DFT results

crystal	symmetry	theory	result
Na₈As₂S	C2/m	r²SCAN+rVV10	compression modulus 24 GPa
Mg₂₄CrV₅O₃₀	P1̄	r²SCAN+U	V/N 9.5 Å³ per atom
Li₈Cd₂As₂Se₃	R3̄m	a fit to the RPA's screening (on r²SCAN's bands)	screening parameter μ 1.14 Å⁻¹
Cu₂SiSe₂S	Cc	hybrid DFT (HSE06)	theoretical Eg (direct) 1.67 eV; bandgap calculated with spin–orbit coupling (SOC) 1.64 eV